First-principles data

Calculations on P63mc ZnO(10-10) on Cmcm CaSO4(001) with r2SCAN+rVV10 yield a work of separation (WoS) of 0.605 J m⁻², a smallest cross-interface atomic separation of 2.05 Å and an interface dipole (ID) of 0.324 eV. Calculations on P6/mmm VB2(10-12) with an I4/mcm Hf2Ge(211) overlayer with r2SCAN+rVV10 yield a work of separation (WoS) of 4.13 J m⁻², a smallest cross-interface atomic separation of 2.08 Å and a Φ(film) − Φ(substrate) of -0.874 eV. With r2SCAN+rVV10, we obtain for R-3m Bi2Te2Se(0001) with a Fm-3m NiSi2(111) overlayer (remark: this method failed a lab check: work of separation) a work of separation (WoS) of 0.429 J m⁻². Calculations on Fm-3m TiN(100) with an I4/mcm V5Si3(100) overlayer with r2SCAN+rVV10 yield a work of separation (WoS) of 2.73 J m⁻², a smallest cross-interface atomic separation of 1.98 Å and a Φ(film) − Φ(substrate) of 0.904 eV. Calculations on Fm-3m Co(100) with a Pm-3m ScPd3(100) overlayer with r2SCAN+rVV10 yield a work of separation (WoS) of 3.56 J m⁻², a smallest cross-interface atomic separation of 2.48 Å and a Φ(film) − Φ(substrate) of 0.350 eV. Calculations on F-43m GaAs(110) on R-3m Sr2NBr(10-14) with r2SCAN+rVV10 yield a work of separation (WoS) of 0.716 J m⁻², a smallest cross-interface atomic separation of 1.89 Å and an interface dipole (ID) of 1.98 eV. With r2SCAN+rVV10, we obtain for P-3m1 SnS2(0001) with a P63/mmc LiNbO2(0001) overlayer a work of separation (WoS) of 0.841 J m⁻², a smallest cross-interface atomic separation of 2.41 Å and an interface dipole (ID) of -3.69 eV. With r2SCAN+rVV10, we obtain for P31c Si3N4(10-10) with an Im-3m Ta(110) overlayer (remark: this method failed a lab check: work of separation) a work of separation (WoS) of 4.25 J m⁻². Calculations on I-42d CuAlTe2(110) with a Pnnm CuSe2(101) overlayer with r2SCAN+rVV10 (remark: this method failed a lab check: work of separation) yield a work of separation (WoS) of 0.442 J m⁻². With r2SCAN+rVV10, we obtain for Fm-3m Co(111) with a Pm-3m YZn(111) overlayer a work of separation (WoS) of 3.34 J m⁻², a smallest cross-interface atomic separation of 2.46 Å and a Φ(film) − Φ(substrate) of -1.31 eV. Calculations on Fm-3m NiSi2(110) on F-43m BP(110) with r2SCAN+rVV10 (remark: this method failed a lab check: work of separation) yield a work of separation (WoS) of 2.39 J m⁻². With r2SCAN+rVV10, we obtain for P-3m1 Ge2Sb2Te5(0001) with a P-3m1 PtSe2(0001) overlayer (remark: this method failed a lab check: work of separation) a work of separation (WoS) of 0.279 J m⁻².